Formula, Method, Remark, "Distance from the Bi atom to its nearest neighbour, W (charge +1) [Å]", Bader charge of the Bi atom (charge +1) [e], Net spin moment (charge 0) [μB], "Distance from the Bi atom to its nearest neighbour, W (charge 0) [Å]", Bader charge of the Bi atom (charge 0) [e], Net spin moment (charge -1) [μB]
Bi-for-Se substitution in a freestanding 2H-phase WSe2 monolayer, HSE, "such sites, shapes and spins missed their lab check", 2.90, 0.34, 1, 2.85, 0.20, 0.0